DFT results

At the r2SCAN+rVV10 level, a self-trapped electron in BaTe2F10 (C2/c) shows a polaron binding energy of 2.06 eV, a level position below the CBM of 4.73 eV, a structural distortion energy ΔE_dist of 2.67 eV and a hopping activation energy Ea of 1.08 eV. At the r2SCAN+rVV10 level, an excess electron self-trapped as a small polaron in InSiSe3 (C2/m) (remark: no self-trapped carrier was found) shows a polaron binding energy of 0.00 eV. According to DFT-r2SCAN, a self-trapped hole in Zn4B6O13 (I-43m) has a polaron binding energy of 0.63 eV, a trap level above the valence band edge of 1.78 eV, a structural distortion energy ΔE_dist of 1.15 eV and a hopping activation energy Ea of 0.14 eV. At the r2SCAN+rVV10 level, a small hole polaron in 3R-molybdenum disulfide (remark: no self-trapped carrier was found) shows a polaron binding energy of 0.00 eV. According to r2SCAN+rVV10, a self-trapped hole in SnHPO4 (P21/c) has a polaron binding energy of 0.87 eV, a trap level above the valence band edge of 2.42 eV, a structural distortion energy ΔE_dist of 1.55 eV and a hopping activation energy Ea of 0.39 eV. According to DFT-r2SCAN, a self-trapped electron in Ru2Si3 (Pbcn) (remark: no self-trapped carrier was found) has a polaron binding energy of 0.00 eV. At the DFT-r2SCAN level, a self-trapped hole in La(CN2)Cl (P21/m) shows a polaron binding energy of 0.41 eV, a trap level above the valence band edge of 1.06 eV and a structural distortion energy ΔE_dist of 0.65 eV. According to r2SCAN+rVV10, an excess electron self-trapped as a small polaron in MgBeSn2As4 (I-4) (remark: no self-trapped carrier was found) has a polaron binding energy of 0.00 eV. According to DFT-r2SCAN, a small hole polaron in Ga3AlO6 (R-3) has a polaron binding energy of 0.72 eV, a trap level above the valence band edge of 2.06 eV, a structural distortion energy ΔE_dist of 1.34 eV and a hopping activation energy Ea of 0.37 eV. According to r2SCAN+rVV10, a small hole polaron in MgPSeS2 (C2/m) (remark: no self-trapped carrier was found) has a polaron binding energy of 0.00 eV. According to DFT-r2SCAN, an excess electron self-trapped as a small polaron in CaAl2SiO6 (Cc) has a polaron binding energy of 0.59 eV, a level position below the CBM of 3.29 eV, a structural distortion energy ΔE_dist of 2.70 eV and a hopping activation energy Ea of 0.59 eV. At the DFT-r2SCAN level, an excess electron self-trapped as a small polaron in wurtzite beryllium telluride (remark: no self-trapped carrier was found) shows a polaron binding energy of 0.00 eV.